Computed values

- Na₃YP₂O₈ in C2/m, No. 12: DFT (r2SCAN) mean distance d_avg of the 6 nearest atoms from the Y site 2.270 Å
- yttrium chromium nitride (Y₂CrN₃) in C2/m, No. 12: DFT (PBEsol) mean distance d_avg of the 6 nearest atoms from the Y site 2.355 Å
- yttrium aluminum telluride (YAlTe₃) in P2₁/m, No. 11: DFT (r2SCAN) mean distance d_avg of the 6 nearest atoms from the Y site 3.107 Å
- scandium yttrium aluminum nitride (ScYAl₂N₄) in P2/m, No. 10: DFT (r2SCAN) mean distance d_avg of the 6 nearest atoms from the Y site 2.309 Å